baddeleyite-type HfO2, (Lu_{Hf} + Ta_{Hf}) complex, charge -1, spin 1/2, about C1 symmetry, nucleus: O with 1 Ta at 2.03 Å and 2 Hf at 2.07 to 2.12 Å, 2.03 Å from the atom with the most spin; HSE06; p-projected spin magnetization within the atom's PAW sphere: 0.002 electrons